Simulation summary

DFT-PBEsol predicts that ordered Mg₀.₂₅Zn₀.₇₅S (P4̄m2) has a heat of formation of -0.96 eV per atom.